Computed values

PET-OMat-S (machine-learned potential) gives Ti2CTe2 [I4/mmm] (remark: doubtful: it includes the strain energy of another functional's geometry) a ΔEf of -0.51 eV/atom.